First-principles data

B2GP-PLYP-D3(BJ)//ωB97X-D3(BJ) gives the gas-phase ion-pair formation e⁻ + GaMe2(OSiH3) → GaMe(OSiH3)⁺ + CH3⁻ + e⁻ (remark: not checked against measurements) a thermodynamic threshold (T = 0 K) of 9.76 eV.
r2SCAN-D4//ωB97X-D3(BJ) gives the gas-phase dissociative ionization e⁻ + SnCl3(dmae) → SnCl3 + dmae⁺ (rearranged) + 2 e⁻ (dmae: 2-dimethylaminoethoxo) (remark: not checked against measurements) a thermodynamic threshold (T = 0 K) of 8.52 eV.
r2SCAN-D4//ωB97X-D3(BJ) gives dissociative electron ionisation of an isolated As(O)H2 molecule giving neutral AsH2, O⁺ and 2 outgoing electrons (remark: not checked against measurements) a thermodynamic threshold (T = 0 K) of 17.17 eV.
PBE0-D3(BJ)//ωB97X-D3(BJ) predicts that the gas-phase dissociative ionization e⁻ + WSF3 → WF3⁺ + S + 2 e⁻ (remark: not checked against measurements; a ground state's spin is unsure) has a thermodynamic threshold (T = 0 K) of 13.43 eV.
ωB97M-V//ωB97X-D3(BJ) predicts that the gas-phase dissociative ionization e⁻ + GaMe2(OSiH3) → GaMe2⁺ + SiH3O + 2 e⁻ (remark: not checked against measurements) has a thermodynamic threshold (T = 0 K) of 10.76 eV.
PBE0-D3(BJ)//ωB97X-D3(BJ) predicts that PbBr2⁺ formation from gas-phase PbBr3 (e⁻ + PbBr3 → PbBr2⁺ + Br + 2e⁻) (remark: not checked against measurements) has a thermodynamic threshold (T = 0 K) of 10.20 eV.
ωB97M-V//ωB97X-D3(BJ) gives the gas-phase dissociative ionization e⁻ + Ta(NtBu)(NEt2)2 → Ta(NEt2)2 + NtBu⁺ (rearranged) + 2 e⁻ (remark: not checked against measurements) a thermodynamic threshold (T = 0 K) of 11.86 eV.
r2SCAN-D4//ωB97X-D3(BJ) gives dissociative electron ionisation of an isolated SnCl3(NSi2H6) molecule giving neutral SnCl2(NSi2H6), Cl⁺ and 2 outgoing electrons (remark: not checked against measurements) a thermodynamic threshold (T = 0 K) of 16.55 eV.
ωB97M-V//ωB97X-D3(BJ) predicts that the gas-phase dissociative ionization e⁻ + VMe4 → VMe3 + CH3⁺ + 2 e⁻ (remark: not checked against measurements) has a thermodynamic threshold (T = 0 K) of 11.88 eV.
r2SCAN-D4//ωB97X-D3(BJ) predicts that dissociative electron ionisation of an isolated SnHF molecule giving neutral SnH, F⁺ and 2 outgoing electrons (remark: not checked against measurements) has a thermodynamic threshold (T = 0 K) of 22.47 eV.
B2GP-PLYP-D3(BJ)//ωB97X-D3(BJ) gives the gas-phase ion-pair formation e⁻ + SiPhF3 → SiPhF2⁺ + F⁻ + e⁻ (remark: not checked against measurements) a thermodynamic threshold (T = 0 K) of 10.62 eV.
r2SCAN-D4//ωB97X-D3(BJ) predicts that the gas-phase dissociative ionization e⁻ + InMe2F → InMeF⁺ + CH3 + 2 e⁻ (remark: not checked against measurements) has a thermodynamic threshold (T = 0 K) of 9.63 eV.